According to rev-vdW-DF2, the band of the rock of NH2 bonded to Hf (mixed with the Hf-N stretch of NH2 bonded to Hf; 2 modes per cell) at the reacting site after the step O-HfBr3* + NH3 → O-HfBr2(NH2)* + HBr (earlier: HfBr4 binds at O-H and loses Br as HBr) on α-cristobalite SiO2(101) surface with 4.9 single silanol groups per nm² (supercell cross-section 1.6 nm²) (remark: such values missed their lab check in r2SCAN+rVV10; the product may have lower forms; less sure, as it couples to atoms that were held) has an intensity-weighted band centre (harmonic) of 583 cm⁻¹.